We ran GGA-PBEsol on SrGaSnH [P3m1] (on the lattice of SrGaGeH) (remark: doubtful) and found that its average nearest-neighbor distance is 2.101 angstrom.
We ran GGA-PBEsol on cubic strontium dichloride (-4.5% uniaxial strain parallel to [111]) and found that its strain energy per atom is 5.433 meV atom⁻¹ and its σ_uniaxial (tensile > 0) is -1.364 GPa.